{"formula": "zircon-type NbBO4", "xc": "the study of doping limits (r²SCAN, against HSE06's band edges)", "E_pin(p-type) − E_VBM [eV]": 0.99, "depth of the n-type pinning level below the bottom of the conduction band [eV]": -0.74}
{"formula": "Sc4C3", "sg": "I-43d, cubic", "xc": "the study of doping limits (r²SCAN+rVV10, against HSE06's band edges)", "E_pin(p-type) − E_VBM [eV]": -0.50, "depth of the n-type pinning level below the bottom of the conduction band [eV]": -0.33}
{"formula": "MgZnO2", "sg": "R-3m, rhombohedral", "xc": "the study of doping limits (r²SCAN, against HSE06's band edges)", "E_pin(p-type) − E_VBM [eV]": 0.54, "depth of the n-type pinning level below the bottom of the conduction band [eV]": 0.65}
{"formula": "MgSnS3", "sg": "Cmc2_1, orthorhombic", "xc": "the study of doping limits (r²SCAN+rVV10, against HSE06's band edges)", "E_pin(p-type) − E_VBM [eV]": 0.81}
{"formula": "w-InN", "xc": "the study of doping limits (r²SCAN+rVV10, against HSE06's band edges)", "E_pin(p-type) − E_VBM [eV]": 0.03, "depth of the n-type pinning level below the bottom of the conduction band [eV]": -2.91}
{"formula": "NaLa4AgO8", "sg": "Pmna, orthorhombic", "xc": "the study of doping limits (r²SCAN, against HSE06's band edges)", "E_pin(p-type) − E_VBM [eV]": 1.09}
{"formula": "CaMgTe2", "sg": "R-3m, rhombohedral", "xc": "the study of doping limits (r²SCAN, against HSE06's band edges)", "E_pin(p-type) − E_VBM [eV]": -0.23, "depth of the n-type pinning level below the bottom of the conduction band [eV]": 0.24}
{"formula": "LiAgCuMg4In2AlS10", "sg": "P1, triclinic", "xc": "the study of doping limits (r²SCAN, against HSE06's band edges)", "E_pin(p-type) − E_VBM [eV]": 1.00, "depth of the n-type pinning level below the bottom of the conduction band [eV]": 1.07, "doping limit (lesser of n-type and p-type) [eV]": 1.00}